YScSi2 (yttrium scandium silicide) (Amm2); derived from the RPA on formation and cohesion (on PBEsol's orbitals); −ΔHf per unit mass (RPA) 1.668 kJ/g
Cr3IrO8 (chromium iridium oxide) (Cmmm); r2SCAN meta-GGA; formation energy -1.89 eV per atom
Sn2InGe2Te (P-3m1); HSE06 hybrid DFT; theoretical minimum vertical gap between the valence and conduction bands 0.39 eV
Rb3TlSi2F12 (P-4m2); DFT (PBE); net spin moment 0.00 μB per atom
SiB5C (C2/m); DFT (PBE); average volume per atom 8.9 Å³/atom
YSc4N5 (I4/mmm); r2SCAN meta-GGA; theoretical E_gap 0.32 eV
Rb3Fe2Cl9 (rubidium iron chloride) (P-3m1); r²SCAN+U+rVV10; formation energy -1.63 eV per atom
GdPtSi (gadolinium platinum silicide) (Pnma); DFT (PBE); average volume per atom 19.2 Å³/atom
K4MgCr2F11 (potassium magnesium chromium fluoride) (P42/mmc); r²SCAN+U; density ρ 3.07 g/cm³
B2SeS2 (Cm); HSE06 hybrid DFT; theoretical E_gap 2.92 eV
Na2ZnH4 (sodium zinc hydride) (I-4); r2SCAN meta-GGA; net spin moment 0.00 μB per atom
Pb2HgWO6 (lead mercury tungsten oxide) (C2); r2SCAN meta-GGA; signed distance to the hull of all other phases (positive above) 28 meV per atom